{"compound": "Ba3NiO4", "space_group": "R-3c", "system": "Ir substituting for Ni, 1 in 4", "method": "DFT-HSE06", "computed gap between filled and empty levels [eV]": 1.163, "net spin moment of the cell [μB]": 7, "largest spin moment on one atom [μB]": 1.481}
{"compound": "Nb₃Ga₂C", "space_group": "P4₁32", "method": "rVV10", "computed gap between filled and empty levels [eV]": 0.000}
{"compound": "beta-MoSi2", "space_group": "P6222", "method": "TPSS", "computed gap between filled and empty levels [eV]": 0.093}
{"compound": "In₂Ga₂AsSb₃", "space_group": "P3m1", "method": "HSEsol", "computed gap between filled and empty levels [eV]": 0.000}